{"compound": "Ba2AgSbO6", "space_group": "No. 87", "method": "HSE06 hybrid DFT", "electron effective mass [m_e]": 4.06}
{"compound": "Ba2MgTeO6", "space_group": "Fm-3m", "method": "v2-sregTM", "electron effective mass [m_e]": 0.35}
{"compound": "TiTaP", "space_group": "Pmmn", "method": "MACE-MPA-0 (machine-learned potential)", "remark": "doubtful: it relaxed to a cell whose proportions differ from the given one's by over 8%", "formation energy [eV/atom]": -0.75}
{"compound": "BaPt2In2", "space_group": "I4/mmm", "method": "AM05", "volume [Å³/atom]": 23.7}
{"compound": "HfZr2WN4", "space_group": "No. 10", "method": "PET-OMat-S (machine-learned potential)", "lowest optical phonon at the zone centre (negative if imaginary) [cm⁻¹]": -112.7}
{"compound": "Mg2SeS", "space_group": "No. 129", "system": "periodic 4/4 multilayer", "method": "PET-OMat-S (machine-learned potential)", "mean lattice thermal conductivity at 300 K [W/(m K)]": 5.196, "lattice thermal conductivity across the c axis at 300 K [W/(m K)]": 5.478, "lattice thermal conductivity along the c axis at 300 K [W/(m K)]": 4.633, "mean lattice thermal conductivity at 300 K with a single isotope of each element [W/(m K)]": 5.298}
{"compound": "Mg2ZnN2", "space_group": "No. 139", "system": "external pressure of 8 GPa", "method": "r2SCAN meta-GGA", "change in volume [%]": -5.712}
{"compound": "CdHg3Te4", "space_group": "R3m", "system": "at 2 GPa", "method": "HSE06 hybrid DFT", "calculated smallest direct gap [eV]": 0.332}
{"compound": "NaMoAl2F6", "space_group": "No. 225", "method": "HISS", "electron effective mass [m_e]": 0.50}
{"compound": "NaRhSe2", "space_group": "No. 166", "method": "GGA-PBEsol", "formation energy [eV/atom]": -0.68}
{"compound": "HfRhP", "space_group": "No. 216", "method": "HSE06 hybrid DFT", "calculated band gap [eV]": 1.55}
{"compound": "Sn2S3Te", "space_group": "P-3m1", "system": "+0.5% biaxial strain in the (0001) plane", "method": "SevenNet-0+D3(BJ) (machine-learned potential)", "remark": "without LO-TO splitting", "highest zone-center phonon [cm-1]": 263}
{"compound": "GaO", "space_group": "No. 71", "system": "+4.5% biaxial strain parallel to (001), zero out-of-plane strain", "method": "HSE06 hybrid DFT", "calculated smallest direct gap [eV]": 2.317}
{"compound": "HfZr2NbN4", "space_group": "No. 47", "method": "GGA-PBEsol", "volume [Å³/atom]": 11.4}
{"compound": "Co2HfSi2", "space_group": "I4/mmm", "system": "at 4 GPa", "method": "GGA-PBEsol", "remark": "without LO-TO splitting", "highest zone-center phonon [cm-1]": 554}
{"compound": "SnPbSi2O8", "space_group": "No. 65", "method": "GGA-PBEsol", "lowest optical phonon at the zone centre (negative if imaginary) [cm⁻¹]": 82.20}